r²SCAN run on Ga-site vacancy close to the Al2O3/In0.5Ga0.5As(110) interface, depth 9.1 Å in In0.5Ga0.5As from interface 2, the lower (110) In0.5Ga0.5As face in contact with Al2O3, bonded to 4 As (remark: one site in one model; one charge is only metastable; the defect moves or rebonds away from this site; the same calculation in HSE06 missed its lab check) finished: E(+3/+2) − EV, with EV of In0.5Ga0.5As = -0.18 eV, E(+3/+1) − EV, with EV of In0.5Ga0.5As = -0.41 eV, E(+2/+1) − EV, with EV of In0.5Ga0.5As = -0.65 eV, E(+1/0) − EV, with EV of In0.5Ga0.5As = 0.56 eV, E(+1/-3) − EV, with EV of In0.5Ga0.5As = 0.29 eV, E(0/-1) − EV, with EV of In0.5Ga0.5As = 0.22 eV